Calculated properties

According to r2SCAN+rVV10, amorphous Si oxynitride with 67% N (remark: a learned potential made the glass; this method failed its lab check; its conductivities tend to be low) has a κ$_{AF}$ at 600 K of 1.58 W m-1 K-1. According to r2SCAN+rVV10, As$_{38}$Se$_{62}$ glass (remark: a learned potential made the glass) has a high-frequency dielectric constant of 8.36 and a total static dielectric constant of 12.9. At the r2SCAN+rVV10 level, 56SiO$_2$–36GeO$_2$–8CaO glass (mol%) (remark: a learned potential made the glass) shows a c$_v$ (harmonic, 100 K) of 0.244 J g⁻¹ K⁻¹, a c$_v$ (harmonic, 150 K) of 0.368 J g⁻¹ K⁻¹, a c$_v$ (harmonic, 200 K) of 0.469 J g⁻¹ K⁻¹, a c$_v$ (harmonic, 250 K) of 0.551 J g⁻¹ K⁻¹, a c$_v$ (harmonic, 300 K) of 0.618 J g⁻¹ K⁻¹ and a c$_v$ (harmonic, 400 K) of 0.718 J g⁻¹ K⁻¹. At the r2SCAN+rVV10 level, Si$_{11}$S$_{50}$Se$_{39}$ glass (remark: a learned potential made the glass) shows a material density of 2.852 g cm⁻³, a modulus of elasticity in tension of 9.592 GPa, a CN_avg of 2.217, an average bond length of 2.197 Å and a per-atom formation energy of -0.114 eV/atom.